H-transfer step from adsorbed CHCHCHCHCC to the Cu(111) surface, CHCHCHCHCC* → CCHCHCHCC* + H* by RPBE//rev-vdW-DF2 (remark: not checked against measurements) => reaction energy for separately adsorbed reactants and products 0.13 eV
Sn-doped polar orthorhombic (Pca2_1) Hf0.5Zr0.5O2 with Sn on 6.25% of the cation sites and uncompensated vacancies on 3.12% of the O sites, unstressed, one Hf15Zr15Sn2O62 special quasi-random structure, single-domain, long axis labelled 1, positive 3 along the polarization relative to the fluorite parent phase by PBEsol (remark: not checked against measurements) => piezoelectric coefficient e33 -1.24 C m⁻², piezoelectric coefficient e31 -1.62 C m⁻², piezoelectric coefficient e32 -1.71 C m⁻², piezoelectric coefficient e15 -0.30 C m⁻², piezoelectric coefficient e24 0.67 C m⁻²
diamond cubic elemental silicon, F substitutional (F(Si)), chemical potentials referenced to the elemental phases by rev-vdW-DF2 with HSE06 band edges (remark: not checked against measurements) => defect formation enthalpy with the Fermi energy at midgap -0.21 eV, favoured charge state with the Fermi energy at the middle of the band gap 1 e
cobalt disilicide (#225), substrate-free layer, 1.88 nm thick, parallel to the (110) plane, 10-atomic-layer film with current flowing along [001] at 300 K by RPBE on rescaled r2SCAN geometries (remark: not checked against measurements) => ballistic conductance per unit width for a Fermi level shift of -0.2 eV 12.5 G₀/nm, ballistic conductance per unit width for a Fermi level shift of -0.1 eV 11.3 G₀/nm, ballistic conductance per unit width for a Fermi level shift of +0.1 eV 11.7 G₀/nm, ballistic conductance per unit width for a Fermi level shift of +0.2 eV 13.1 G₀/nm
amorphous HfO2 surface with an OH density of 6.7 nm⁻², reaction O-H* + Hf(NEtMe)4 → O-Hf(NEtMe)3* + HNEtMe (Hf(NEtMe)4 = tetrakis(ethylmethylamido)hafnium) at a full inhibitor layer of butylphosphonic acid (bound by BuPO3H2 + OH* → PC4H10O3* + H2O; 3.3 per nm²), less one molecule per cell,, cell footprint 1.19 nm², gas pressure set to 10 Pa by transition-state theory on ωB97M-V//r2SCAN+rVV10 (remark: not checked against measurements; one patch of a glass that a learned potential made; with estimated vibrations) => log10(k/s⁻¹) from the adsorbed state at 250 °C 5.7
hydroxylated α-cristobalite SiO2(101) (single silanols, 4.9 OH/nm²), C atom (bonded to 3 C and La; one of 3 alike) of intact adsorbed La(iPrCp)3, adsorbate coverage of 0.61 per nm² by r2SCAN ΔSCF on r2SCAN+rVV10 geometries (remark: its lab check passed, but had no case like this; less sure, as electrons probably drifted into a level that the hole pulls down) => C 1s XPS binding energy referred to the vacuum level of the surface before adsorption and calibrated to a single measured peak 288.96 eV
a-InGaZnO4 model prepared by cooling at 270 K/ps, O atom (bonded to 1 In, 2 Ga and 1 Zn at 1.91 to 2.15 Å), defect-free quenched configuration #6 by LAK on r2SCAN geometries (remark: such values missed their lab check; a learned potential made the glass) => ¹⁷O quadrupole coupling constant (C_Q) -2.49 MHz
reaction NH2* → NH* + H* on Mo(110) precovered with 7.1 NH per nm², surface cell area 1.12 nm² by harmonic transition-state theory on r2SCAN+rVV10//rev-vdW-DF2 (remark: the same calculation in rev-vdW-DF2 missed its lab check on clean surfaces' barriers; the layer rearranges into a higher form than its reference, and a lower one may exist; the layer has a lower arrangement that the search missed; the barrier may be too high, as the path starts above the reactants' lowest state; the layer rearranges into a lower form than its reference; the search may have missed a lower arrangement of the layer) => log10 of the reverse reaction rate per site in s⁻¹ at unit coverages and 300 °C 1.7
gas-phase diatomic TeF dissociating to Te + F by r2SCAN-D4//ωB97X-D3(BJ) (remark: not checked against measurements) => BDE at 0 K 3.52 eV
gas-phase EI fragmentation pathway SbH2F + e⁻ → SbHF + H⁺ + 2e⁻ by PBE0-D3(BJ)//ωB97X-D3(BJ) (remark: not checked against measurements) => thermochemical threshold Eth(0 K) 16.29 eV
defect complex of an oxygen vacancy and an added fluorine atom near the a-HfO2/a-InGaZnO4 heterointerface, 0.8 Å from interface 1 on the amorphous InGaZnO4 side by HISS (remark: one site in one model; includes a wider rearrangement of the stack; not checked against measurements) => binding energy of F relative to a free F atom (positive if bound), charge state +1 before and after binding 6.06 eV
bond-breaking step that turns adsorbed CH2CHCHCH2 into adsorbed CH2CHCHCH plus hydrogen adatom on N/Ti-terminated TiN(100) by harmonic transition-state theory on RPBE//rev-vdW-DF2 => log10(kf/s⁻¹) at 200 °C -6.0, log10(kf/s⁻¹) at 300 °C -2.5, log10(kf/s⁻¹) at 400 °C -0.1, log10 of the reverse reaction rate per site in s⁻¹ at unit coverages and 300 °C 7.1, log10 of the reaction probability per gas-surface collision at 300 °C -20.1